Compound & Functional & Remark & Result \\
\hline
Pa-3 PtP$_2$(100) on top of Pnma CaZrO$_3$(010) & r2SCAN+rVV10 & - & work of separation 1.47 J/m²; shortest distance across 1.64 Å; interface dipole 2.15 eV \\
P6/mmm YB$_2$(10-11) on top of P2/c InTaO$_4$(010) & r2SCAN+rVV10 & this method failed a lab check: work of separation & work of separation 2.20 J/m² \\
F-43m GaAs(110) on Pbam Bi2Al4O9(010) & r2SCAN+rVV10 & - & work of separation 0.43 J/m²; shortest distance across 1.92 Å; interface dipole 1.27 eV \\
Im-3 IrP$_3$(100) on top of P4/nmm SrTiN$_2$(001) & r2SCAN+rVV10 & - & work of separation 1.29 J/m²; shortest distance across 1.69 Å; interface dipole 2.85 eV \\
Pd(111) on LiCl(110) (rock salt structure) & r2SCAN+rVV10 & this method failed a lab check: a work of adhesion's change between two substrates & work of separation 0.75 J/m²; work of adhesion (at most twice the metal's surface energy) 0.75 J/m²; contact angle 127 degrees \\
R-3m Bi$_3$Se$_4$(0001) on top of C2/m TaTe$_2$(20-1) & r2SCAN+rVV10 & - & work of separation 0.28 J/m²; shortest distance across 3.47 Å; contact potential -0.42 eV \\
Pm-3m BaNbO3(111) on R-3m Sb(0001) & r2SCAN+rVV10 & - & work of separation 1.78 J/m²; shortest distance across 2.84 Å; contact potential -0.15 eV \\
Pm-3m HfIr$_3$(110) on top of Pm-3n V$_3$Sb(110) & r2SCAN+rVV10 & - & work of separation 7.15 J/m²; shortest distance across 2.30 Å; contact potential 0.87 eV \\
P6$_3$/mmc Tl(0001) on top of R-3 ScCl$_3$(0001) & r2SCAN+rVV10 & this method failed a lab check: work of separation & work of separation 0.30 J/m² \\
Fm-3m ThP(100) on top of P4/mmm TiAl(110) & r2SCAN+rVV10 & - & work of separation 2.40 J/m²; shortest distance across 2.57 Å; contact potential -1.20 eV \\
P4$_2$/mnm GeO$_2$(100) on top of P6$_3$/m PrBr$_3$(11-20) & r2SCAN+rVV10 & - & work of separation 0.17 J/m²; shortest distance across 3.29 Å; interface dipole 0.16 eV \\
P4/mmm MnIr(110) on Cmcm TiSi2(021) & r2SCAN+rVV10 & - & work of separation 4.47 J/m²; shortest distance across 2.26 Å; contact potential -0.01 eV \\